DFT results

We ran PBEsol on a neutral H interstitial in GaAlAs2 (Cm) (32-atom cell, from the pure elements) and found that its formation enthalpy is 1.56 eV. When a (11$\bar{2}$0) slab of ordered In$_{0.5}$Ga$_{0.25}$Al$_{0.25}$Sb (P3m1, no. 156) (11.2 Å thick layer) is calculated with PBEsol, the electron affinity (EA) is 3.89 eV. We ran PBEsol on the (0001) surface of Ni3Sn (P63/mmc) (4.2 Å film) and found that its workfunction is 4.75 eV. We ran PBEsol on a (101) slab of Ni$_{2}$B (I4/mcm, no. 140) (4.8 Å thick layer) and found that its workfunction is 5.07 eV. We ran PBEsol on a (111) slab of L12 Mg$_{3}$Sn (5.1 Å thick layer) (remark: doubtful: the k-mesh, or the interpolation on it, may be too coarse) and found that its DOS within ~0.2 eV of E$_{F}$ is 0.628 states/eV per atom. When a neutral vacant In site in ordered Sc$_{0.6}$In$_{0.4}$N (C2/m, no. 12) (30-atom supercell, referenced to the pure elements) is calculated with PW91 (remark: doubtful: it includes the strain energy of another functional's geometry), the formation enthalpy is 4.05 eV. We ran PBE on a (10$\bar{1}$0) slab of ω-Ti (12.9 Å thick layer) and found that its DOS within ~0.2 eV of E$_{F}$ is 1.370 states/eV per atom. We ran PBE+D3(BJ) on AuInTe$_{2}$ (R3m, no. 160) and found that its DOS within ~0.4 eV of E$_{F}$ is 0.217 states/eV per atom.